Calculated properties

We ran r2SCAN+U on Cs$_2$NaMnF$_6$ in I4/mmm and found that its K/G is 1.92, its longitudinal wave velocity is 3.89 km s⁻¹, its v$_t$ is 2.15 km s⁻¹, its mean sound speed is 2.40 km s⁻¹, its Θ$_D$ is 280 K and its minimum lattice thermal conductivity is 0.70 W m⁻¹ K⁻¹.
We ran r2SCAN on V$_2$CoGa in P4/mmm and found that its maximum sphere-projected spin moment is 1.61 μ_B.
We ran r2SCAN+rVV10 on Tl2USnTe4 in P2/m and found that its hole mass along the b-axis is 0.19 m_0, its hole mass along an axis tilted 9° from [101] is 0.31 m_0 and its hole mass along an axis tilted 6° from [10$\bar{1}$] is 2.9 m_0.
We ran r2SCAN on NASICON Na$_4$Zr$_2$Si$_3$O$_{12}$ and found that its energy above hull (E$_{hull}$) is 2 meV per atom, its E$_{coh}$ is 6.02 eV atom⁻¹ and its theoretical density is 3.39 g/cm³.
When Cu$_2$AlSeS$_2$ in Cc is calculated with r2SCAN, the average QTAIM atomic volume of Cu is 13.7 Å3, the average QTAIM atomic volume of Al is 5.6 Å3, the average QTAIM atomic volume of Se is 28.6 Å3 and the average QTAIM atomic volume of S is 26.4 Å3.
When Ag$_2$CuGeS$_4$ in Pmn2$_1$ is calculated with r2SCAN, the average QTAIM atomic volume of Ag is 21.0 Å3, the average QTAIM atomic volume of Cu is 13.4 Å3, the average QTAIM atomic volume of Ge is 13.3 Å3 and the average QTAIM atomic volume of S is 24.2 Å3.
We ran r2SCAN on LaPd$_2$PtGe in I4mm and found that its average La Bader charge is 1.66 e, its average Pd Bader charge is -0.41 e, its average Pt Bader charge is -1.06 e and its average Ge Bader charge is 0.21 e.
We ran r2SCAN+SOC on Ba$_4$Cu$_2$O$_7$ in P2$_1$/c and found that its r2SCAN band gap with spin-orbit coupling is 1.04 eV.
When YAgO in P4/nmm is calculated with r2SCAN, the calculated band gap is 0.00 eV.
We ran r2SCAN on LaMgAuZn in F-43m and found that its NN La–Au separation is 3.08 Å, its NN La–Zn separation is 3.08 Å and its NN Mg–Au separation is 3.08 Å.
We ran r2SCAN+U on Li$_2$AgCrF$_8$ in Cmmm and found that its energy separation to the next valence band of the same spin is 0.42 eV.
We ran r2SCAN on VWCr$_{14}$ in Cmmm and found that its N(E$_F$) with SOC is 0.22 per eV per atom and its cohesive energy including spin-orbit coupling is 3.78 eV atom⁻¹.